DFT results

According to DFT-r2SCAN, the Sc-Fe-Zn compound Sc3FeZn2 [P4/mmm] has a mean spins by Hirshfeld partitioning (Fe) of 2.12 μB.

At the r²SCAN + spin-orbit coupling level, the Mn-Pt-Sn compound MnPt9Sn2 [P4/mmm] shows an orbital moment μL of Mn for spins parallel to the c axis of 0.026 Bohr magnetons and an orbital moment of Mn for a-axis magnetisation of 0.028 Bohr magnetons.